Calculated properties

According to optB86b-vdW, a bilayer of MoSiGeN4 (N-Ge-N-Mo-N-Si-N from the bottom) on MoSiGeN4 (N-Si-N-Mo-N-Ge-N from the bottom) midway between AbBcBbA BcCaCcB and AbBcBbA CaAbAaC stacking (stacking order: bottom → top, anions: uppercase) (remark: not checked against measurements) has an energy relative to AbBcBbA BcCaCcB stacking of 12.75 meV per unit cell and an interlayer spacing between the facing atomic planes of 2.961 Å.